Q: What does PBE0-D3(BJ)//ωB97X-D3(BJ) give for the gas-phase dissociative ionization e⁻ + MoCp(CO)2 → Mo(CO)2⁺ + Cp + 2 e⁻ (remark: not checked against measurements)?
A: The thermochemical threshold Eth(0 K) is 11.39 eV.

Task: estimate the ωB97X-D3(BJ) result for gaseous Ni(O2CH) (name: (formato)nickel).
Answer: zero-point energy 0.638 eV, min. harmonic vib. freq. 284 cm⁻¹ and maximum harmonic vibrational wavenumber 3070 cm⁻¹

Task: estimate the HSE06 on r2SCAN geometries result for heavily beryllium-doped GaN (P63mc, 6.25% of the gallium replaced, 2.7×10²¹ dopant atoms/cm³) (periodic dopants in the neutral charge state, lattice vectors of the r2SCAN-relaxed undoped host, spin-orbit effects omitted) (remark: this method missed its lab check).
Answer: c-axis optical mass m*_opt (undoped host, rigid bands, same hole concentration) 1.32 m0 and optical (conductivity) effective mass of holes normal to the c axis (undoped host, RBA, same carrier density) 1.37 m0

Q: What does ωB97X-D3(BJ) give for the gas-phase reaction Ru(C2H5)Cp(CO)2 + SiH(OSiH3)3 → Ru(Si(OSiH3)3)Cp(CO)2 + C2H6 (second reactant: a molecular model of a hydride; surface modeled: silica)?
A: The Ru-Si bond length in the first product (bond formed by the reaction) is 2.31 Å, the MBO of the newly formed Ru–Si bond in product 1 is 0.93, the Hirshfeld partial charge on the Ru atom of the first product is 0.26 e, the interatomic distance R(H-C) of the newly created bond in the second product is 1.10 Å and the MBO(H–C) for the new bond in the second product is 0.98.

Q: What does PBE0-D3(BJ)//ωB97X-D3(BJ) give for the gas-phase dissociative ionization e⁻ + InPhCl2 → InCl2 + Ph⁺ + 2 e⁻ (remark: not checked against measurements)?
A: The thermochemical threshold Eth(0 K) is 11.22 eV.

Q: What does ωB97M-V//ωB97X-D3(BJ) give for the gas-phase dissociative electron attachment e⁻ + CuCl(PMe3) → Cu(PMe3)⁻ (as loosely held pieces) + Cl (remark: not checked against measurements)?
A: The thermochemical threshold Eth(0 K) is 4.62 eV.

Q: What does DFT-r2SCAN give for the H_i defect in Au (gold) (ground-state configuration along the migration path) (remark: the same calculation in PBEsol missed its lab check)?
A: The relaxation volume is 4.7 Å³.

Task: estimate the r2SCAN+rVV10 result for Sc/Ta-substituted BaTiO3 in the perovskite structure (1 Ti-site Sc and 1 Ti-site Ta per 8 f.u.) (zero-stress geometry with Cm symmetry, lowest-energy atomic arrangement found, axes chosen so that apc ≤ bpc ≤ cpc) (remark: not checked against measurements; includes local shifts around the defects).
Answer: site-averaged Ti polar displacement δa 0.072 Å, average polar shift of Ti in the b direction 0.072 Å and mean polar displacement Δ_Ti along c 0.147 Å

Task: estimate the r2SCAN+rVV10 on rev-vdW-DF2 geometries result for an ordered monolayer of the phosphonic acid C6H7O3P (R-PO(OH)2 → RPO3* + H2, R = phenyl) on bare Ru(0001) (3.17 molecules per nm², 1 per cell) (remark: this kind of calculation missed its lab check; such changes were mostly too negative).
Answer: Φ_coated − Φ_uncoated -1.20 eV

Q: What does CCSD(T)//ωB97X-D3(BJ) give for the gas-phase dissociative electron attachment e⁻ + iPrNH2 → CH3CHNH2 + CH3⁻ (parent molecule: isopropylamine) (remark: not checked against measurements)?
A: The thermochemical threshold Eth(0 K) is 3.46 eV.

Task: estimate the DD-r2SCAN result for the Zn_i defect in Si (elemental silicon) (energetically preferred configuration in each charge state).
Answer: principal value of the isotropic elastic dipole tensor, P, for q = +1 and EF = E_VBM (positive = expansive) 6.3 eV

Q: What does DD-PBE0 on HSE06 geometries give for a nearest-neighbor P_Si–P_Si pair in beta-trisilicon tetranitride (P63/m) (charge +1, spin 1/2, about C1 symmetry, nucleus: Si with 4 N at 1.72 to 1.75 Å, 5.99 Å from the atom with the most spin) (remark: this charge is never the stable one)?
A: The site spin magnetisation (Voronoi-cell integration) is 0.008 electrons.

Q: What does RPBE//r2SCAN+rVV10 give for the etch step (*O)3SiF + HCl(g) → (*O)2SiClF + *OH (HCl breaking the Si-O back bond) on α-cristobalite SiO2(101) with 4.9 F per nm² (1.63 nm² cell) (remark: r2SCAN+rVV10 missed its lab check on barriers)?
A: The activation energy Ea with respect to the adsorbed reactant state is 1.51 eV, the transition state energy ETS referenced to the free reactants is 1.62 eV, the reverse barrier is 0.28 eV and the overall activation energy (maximum energy increase from any state to any subsequent state) is 1.62 eV.

Q: What does HSE06 (relaxed in HSE06) + transition-state theory with r2SCAN prefactors give for an O vacancy in amorphous InGaZnO4 (cooled at 3 K/ps) (168-atom sample no. 1) (remark: a learned potential made the glass; not checked against measurements; the highest saddle's energy is only estimated)?
A: The activation energy for defect diffusion (charge +2, 100–400 °C) is 1.56 eV and the lg(D0 / cm² s⁻¹), charge state +2, Arrhenius fit over 100–400 °C is -0.3.

Q: What does DFT-HSE06 give for a nearest-neighbor H_i–Vac_P pair in GaP (gallium monophosphide) (energetically preferred configuration in each charge state) (remark: not checked against measurements)?
A: The relaxation volume in charge state 0 is -12.2 Å³, the lower bound over defect orientations of the formation energy change per unit tensile biaxial strain in the (001) plane, defect charge 0 is -7 meV/%, the maximum dE_f/dε over defect orientations for biaxial tensile strain in the (001) plane, charge state 0 is 243 meV/%, the dE_f/dε for uniaxial stress ∥ [110] (ε > 0 in tension, q = 0, min. over orientations) is -4 meV/% and the dE_f/dε for uniaxial stress ∥ [110] (ε > 0 in tension, q = 0, max. over orientations) is 135 meV/%.

Q: What does DFT-HSE06 give for an O vacancy with added N near the interface of monoclinic HfO2(001) on amorphous SiO2 (0.2 Å into the monoclinic HfO2 from interface 1) (remark: one site in one model; the defect moves or rebonds away from this site; includes a wider rearrangement of the stack; not checked against measurements)?
A: The detachment energy of nitrogen as a free atom, with the charge state staying at +2 is 1.38 eV.

Q: What does RPBE on rescaled rev-vdW-DF2 geometries give for S in place of one Al atom 4.3 Å below the Al/Rh-terminated RhAl(110) surface (remark: the same calculation in rev-vdW-DF2 missed its lab check on pure metals)?
A: The reaction energy for substituting S for Al, consuming H2S(g) and releasing H2(g) and Al(s) is 4.22 eV.

Task: estimate the r2SCAN-D4/SMD//B3LYP-D4 result for the aqueous cleavage of the In-O bond of In(OH)2(H2O)-OZn(OH)(H2O)2 (a cluster model of an oxide of In, Ga, Zn or Sn, such as IGZO or ITO) by acid hydrolysis with H3O⁺ (3 further explicit waters, etchant at 1 mol/L, hydrolysis) (remark: this method missed its lab check; includes the metal's uptake of water; the metal may hold too few waters; forms with a further bridge, which can be much lower, were left out).
Answer: Gibbs free energy of the reactant complex relative to the separated reactants at 25 °C -51.3 kJ/mol, G(TS) − ΣG(isolated reactants) for In–O bond cleavage at 25 °C -5.8 kJ/mol and Gibbs free energy change from the separated reactants to the product complex at 25 °C -28.1 kJ/mol

Task: estimate the PBEsol on rescaled r2SCAN geometries result for the B_i defect in TiN (titanium(III) nitride) (Fm-3m) (lowest-energy site, B referenced to B2H6 with H2 as by-product) (remark: not checked against measurements).
Answer: dissolution energy neglecting zero-point vibrations 4.76 eV and impurity solution energy after r2SCAN zero-point correction 4.45 eV

Q: What does ωB97X-D3(BJ) give for gaseous IrO3 (name: iridium trioxide)?
A: The Hirshfeld atomic charge of Ir is 0.64 e, the least positive Hirshfeld partial charge among the oxygen atoms is -0.22 e, the most positive stockholder (Hirshfeld) charge of any O atom is -0.20 e, the Hirshfeld spin population on the Ir atom is 0.36, the lowest Hirshfeld spin population (Nα − Nβ) on one O atom is -0.27 and the highest O Hirshfeld spin population is 0.46.

Q: What does r2SCAN on r2SCAN+rVV10 geometries give for a vacuum-separated ZrO2 (011) slab containing 12 cation layers and constructed from the monoclinic structure (space group P21/c) (before adsorption) (remark: not checked against measurements)?
A: The surface energy (mean of both faces) is 1.59 J/m², the ΔE_tot w.r.t. the bulk P21/c phase is 313.5 meV per cation and the unsigned vacuum potential jump ΔV_vac between opposite faces is 0.00 eV.

Task: estimate the HSE06 on r2SCAN geometries result for an O atom (bonded to 2 In and 2 Zn; 3.54 Å from the defect) at an O vacancy (charge 0; the missing O was bonded to 2 In and 2 Zn; nearest metals Zn at 1.6 Å, Zn at 1.8 Å, In at 1.9 Å, In at 2.8 Å and Zn at 2.9 Å) in a-InZnO (In:Zn = 1:3) (remark: such values missed their lab check; a learned potential made the glass).
Answer: ¹⁷O quadrupolar coupling constant C_Q 1.72 MHz

Q: What does PBE0-D3(BJ)//ωB97X-D3(BJ) give for the gas-phase reaction HF + Si(NH2)(OSiH3)3 → NH3 + SiF(OSiH3)3 (second reactant: a molecular model of an amino group on oxide; surface modeled: silicon oxynitride) (remark: not checked against measurements)?
A: The enthalpy of the singlet transition state relative to the separated reactants at 298 K is 6.7 kJ/mol.

Q: What does RPBE//rev-vdW-DF2 give for the O-transfer step from adsorbed MoO2 to the Mo(111) surface, MoO2* → MoO* + O* (remark: this method puts whole depositions too far uphill)?
A: The reaction energy at infinite separation of the adsorbed species is 0.42 eV.

Q: What does rev-vdW-DF2 give for the reaction Ni(CH2CHCH2)Cp(g) + 15/4 Al(CH3)3(g) → NiAl(s) + 11/4 Al(CH3)2Cp(g) + 27/4 H2(g) (remark: this method missed its lab check, putting depositions too far uphill)?
A: The electronic energy change of the reaction, ΔE is 0.72 eV, the Gibbs free energy of reaction at 200 °C and 1 bar partial pressure of each gas is -2.14 eV, the Gibbs free energy of reaction at 300 °C and 1 bar partial pressure of each gas is -2.53 eV and the Gibbs free energy of reaction at 400 °C and 1 bar partial pressure of each gas is -2.94 eV.

Q: What does PBEsol on r2SCAN+rVV10 geometries give for TiO2 in the rutile structure with 2 N in place of O and 1 vacant O site for every 8 formula units (zero-stress geometry, most favorable configuration found, SG Imm2, directions from the ideal rutile cell, a ≤ b) (remark: not checked against measurements)?
A: The average BEC of N along a is -3.02 e, the mean N BEC along b is -3.02 e and the mean Born effective charge Z*cc of N is -4.53 e.

Task: estimate the HSE06 on r2SCAN geometries result for Ga-site Sn at the (0001) ESF in GaN (gallium mononitride) (P63mc) (q = +1) (remark: not checked against measurements).
Answer: dopant segregation energy at the site closest to the fault plane, taken from the side of the polar fault with the lower dopant energy, negative values meaning segregation is favored 0.104 eV and minimum segregation energy over sites near the planar fault, for the side of the polar fault on which the defect has the lower energy, negative if bound to the fault 0.005 eV

Task: estimate the rev-vdW-DF2//r2SCAN+rVV10 result for the reaction Hf* + 4 Cl* + N2H4(g) → Hf vacancy + HfCl4(N2H4)(g) at a top Hf atom (originally bonded to 4 O and 3 Cl) on chlorinated (-111)-oriented slab of monoclinic HfO2 with 9.2 × 10¹⁴ chlorine atoms per cm² (surface unit cell of 1.31 nm²) (remark: not checked against measurements; includes the strain of a crowded layer; may include a rearrangement of the surface).
Answer: overall reaction energy per atom removed -0.21 eV

Q: What does scalar-relativistic CCSD(T) give for a pair of neutral Cl and Ar atoms in vacuum (lowest-lying state found, classical elastic scattering, repulsive part of the interaction, vs. relative kinetic energy) (remark: not checked against measurements; less sure, as one determinant describes the pair poorly)?
A: The transport cross section at 3000 eV is 0.370 Å².

Q: What does PBE0-D3(BJ)//ωB97X-D3(BJ) give for the gas-phase dissociative ionization e⁻ + Mo(NMe2)2 → Mo(NMe2)⁺ + NMe2 + 2 e⁻ (remark: not checked against measurements)?
A: The thermochemical threshold Eth(0 K) is 9.18 eV.

Task: estimate the DFT-HSE06 result for the As_C defect in cubic diamond (carbon) (charge 0, spin 1/2, about C3v symmetry, nucleus: C with 4 C at 1.54 to 1.56 Å, 2.96 Å from the atom with the most spin, mean of 3 alike) (remark: the cell is far too small for this state).
Answer: ¹³C hyperfine A-tensor eigenvalue closest to zero 44.0 MHz, ¹³C hyperfine tensor eigenvalue with the second-largest absolute value 44.6 MHz, largest-magnitude principal value of the ¹³C hyperfine tensor 46.8 MHz and core-polarization correction to the ¹³C Fermi-contact hyperfine coupling 0.63 MHz

Task: estimate the rev-vdW-DF2 result for adsorbed SiHI on Cu(111) (remark: this method missed its lab check).
Answer: formation energy referenced to gas-phase SiH4, HI and H2 -1.37 eV